Computed values

At the HSE06-D3(BJ)//r²SCAN+rVV10 level, the reaction GeH4(g) + H* → GeH3* + H2(g) (exchange with a surface group; the molecule's H atom bonds to the surface group's H atom, and the rest of the molecule stays on the surface) at a surface N adatom on N-adatom 2×2 surface of AlN(0001), covered with H (in-plane supercell area 1.00 nm²) (remark: not checked against measurements; the product isn't quite the equation's) shows an activation energy of the reverse reaction starting from the adsorbed products of 0.21 eV.